Simulation summary

According to PBEsol+D3(BJ), Bi2Sr2RbK [P4mm, no. 99] (remark: doubtful: it includes the strain energy of another functional's geometry) has an enthalpy of mixing ΔH_mix from the P4/nmm end members RbSrBi and KSrBi of 1.101 meV/atom.
At the DFT (PBEsol) level, NiMnO2 [Cmmm, no. 65] (at 8 GPa) shows a density of electronic states g(E) within roughly 0.2 eV on either side of the Fermi level of 0.682 states/eV per atom, a spin polarization near E_F of 11.77 % and a highest spin magnetic moment among all atomic sites of 3.728 μ_B.
At the DFT-LDA level, Sc2ZnO [R3m, no. 160] (at the lattice parameters of MgSc2O) shows a density of electronic states g(E) within roughly 0.2 eV on either side of the Fermi level of 0.837 states/eV per atom and an average electron speed at the Fermi level of 2.245 10⁵ m/s.
According to HSE06 hybrid DFT, Ag3Cu2Mg3 [P-62m, no. 189] (at the lattice parameters of Mg3Pd2Ag3) has a density of electronic states g(E) within roughly 0.2 eV on either side of the Fermi level of 0.264 states/eV per atom.
At the DFT (PBEsol) level, Mg3Nb2O8 [C2/m] shows a volume per atom of 12 Å3/atom.
At the PET-MAD-S 1.6 (machine-learned potential) level, Zn3CdSeTe3 [Amm2, no. 38] shows a bulk modulus B_0 of 46 GPa.
According to GLLB-SC, GeSi4C5 [Imm2] (on the lattice of SnSi4C5) has a calculated smallest direct gap of 2.542 eV.
At the r2SCAN meta-GGA level, SrPb2BaO4 [P4/mmm, no. 123] shows a direction-averaged hole mass m_h (harmonic mean) of 0.175 m_0.
According to r2SCAN meta-GGA, Al5As4Sb [I-4m2] (remark: without LO-TO splitting) has a top zone-centre optical mode of 383 cm-1.
At the DFT (PBEsol) level, YInSc2B2N6 [Cm] shows a formation energy of -1.0 eV per atom.
According to mTASK, PbRaTeO6 [P312, no. 149] (remark: doubtful) has a direction-averaged hole mass m_h (harmonic mean) of 2.736 m_0.
At the HSE06 hybrid DFT level, Co2P2O7 [C2/m, no. 12] shows a highest spin magnetic moment among all atomic sites of 2.733 μ_B.
According to DFT (PBEsol), Cd5MgS2Te4 [P3m1, no. 156] (at 6 GPa) has a calculated smallest direct gap of 0.184 eV.
At the HSE06 hybrid DFT level, Cd4HgSeTe4 [R3m, no. 160] ((0001)-plane biaxial strain: +1.5%, cell clamped out of plane) shows a calculated smallest direct gap of 0.739 eV.
According to PET-OMAD-S (machine-learned potential), Al2InP2As [I-4m2, no. 119] has a formation energy of -0.4 eV per atom.
At the DFT-LDA level, D022 Ni3Ta ((001) biaxial strain, ε = -3.6%) shows a density of electronic states g(E) within roughly 0.2 eV on either side of the Fermi level of 0.360 states/eV per atom, an average electron speed at the Fermi level of 4.584 10⁵ m/s, an E(ε) − E(0) of 42.75 meV/atom and an average in-plane normal stress (+ tensile, − compressive) of -17.43 GPa.